First-principles data

MgZn3W4O16 (P2), neutral Mg interstitial, 24-atom cell; HLE16; total spin moment per cell 0.013 Bohr magnetons
cinnabar-type mercury telluride, Mn_Hg, 1 in 12; r²SCAN+rVV10; total spin moment per cell 5 Bohr magnetons; maximum atom-resolved spin moment 4.498 Bohr magnetons
rhombohedral ordered K₀.₅Na₀.₅PbBr₃ (R3), Al_Pb (site 1 of 2), 1 in 6; PBEsol+SOC (remark: doubtful: the moment doesn't fit the electron count, so bands are partly filled on this k-mesh); total spin moment per cell 0.764 Bohr magnetons; maximum atom-resolved spin moment 0.135 Bohr magnetons; magnitude of the largest atomic orbital magnetic moment 0.019 Bohr magnetons
rhombohedral Ca₄IrO₆ (R3̄c), Al_Ir, 1 in 4; r²SCAN; total spin moment per cell 4 Bohr magnetons; maximum atom-resolved spin moment 0.721 Bohr magnetons
rhombohedral magnesium cyanamide (MgCN₂) (R3̄m), Co_Mg, 1 in 16; r²SCAN+rVV10; total spin moment per cell 3 Bohr magnetons; maximum atom-resolved spin moment 2.601 Bohr magnetons
bridgmanite (magnesium metasilicate), Ga_Mg, 1 in 8; GGA-PBEsol; total spin moment per cell 1 Bohr magnetons; maximum atom-resolved spin moment 0.294 Bohr magnetons
trigonal ordered Sn₀.₂₅Si₀.₂₅Ge₀.₅ (P3m1), Bi_Sn (site 1 of 4), 1 in 12; MS1 (remark: doubtful); total spin moment per cell 0.278 Bohr magnetons; maximum atom-resolved spin moment 0.026 Bohr magnetons
zinc-blende GaN (F-43m), Cl substituting for N, 1 in 16; WC (remark: doubtful); total spin moment per cell 0.311 Bohr magnetons; maximum atom-resolved spin moment 0.010 Bohr magnetons